Calculated properties

When a pair of neutral C and I atoms in vacuum (lowest electronic state found, head-on collision, by centre-of-mass energy) is calculated with scalar-relativistic CCSD(T) (remark: not checked against measurements), the closest-approach distance at 1000 eV is 0.4374 Å and the closest-approach distance at 3000 eV is 0.2762 Å.

When an isolated pair of neutral Y and Ta atoms (lowest electronic state found, head-on collision, by centre-of-mass energy) is calculated with scalar-relativistic Hartree-Fock (remark: not checked against measurements), the closest-approach distance at 300 eV is 0.941 Å, the closest-approach distance at 1000 eV is 0.696 Å and the closest-approach distance at 3000 eV is 0.514 Å.